GGA-PBEsol gives the (11-20) face of ordered Mg<sub>0.5</sub>Zn<sub>0.5</sub>Se (R3m, no. 160) (6.1 Å film) an ionization energy of 5.83 eV. In experiments on SiO2 (amorphous), the ionisation energy is 9.4 eV. GGA-PBE gives the (110) face of orthorhombic tridymite (SiO<sub>2</sub>) (C222<sub>1</sub>, no. 20) (4.4 Å film) an ionization energy of 8.32 eV. revTPSS gives the (11-20) face of ordered PbSe<sub>0.5</sub>Te<sub>0.5</sub> (R-3m, no. 166) (8.9 Å film) an ionization energy of 4.76 eV. PBE0@PBE gives a two-dimensional crystal of MoW<sub>3</sub>S<sub>4</sub>Te<sub>4</sub> (remark: doubtful) an ionization energy of 6.31 eV. As measured, ZnS (phase not stated) has an ionisation energy of 7.6 eV. PBE+D3(BJ) predicts that the (10-10) surface of wurtzite ZnS (P63mc) (6.6 Å film) has an ionization energy of 5.95 eV. PBE0+D4 gives the (100) face of magnesium zinc mercury oxide (Mg<sub>3</sub>Zn<sub>2</sub>HgO<sub>6</sub>) (C2, no. 5) (4.9 Å film) an ionization energy of 7.17 eV. PBE+D3(BJ) gives a two-dimensional crystal of ordered In<sub>0.5</sub>Ga<sub>0.5</sub>Se (P3m1, no. 156) (2 layers) (remark: doubtful) an ionization energy of 5.74 eV. GGA-PBEsol predicts that the (11-20) face of ordered LiCl<sub>0.75</sub>Br<sub>0.25</sub> (R-3m, no. 166) (9.3 Å film) has an ionization energy of 6.02 eV.